DFT results

Ti4InAlC2 (P-6m2, #187) by MACE-MPA-0 (machine-learned potential) => lowest optical phonon at the zone centre (negative if imaginary) 74.58 cm⁻¹
Cd5HgS3Te3 (P3m1) by Stillinger-Weber (force field) => lowest optical phonon at the zone centre (negative if imaginary) 28.36 cm⁻¹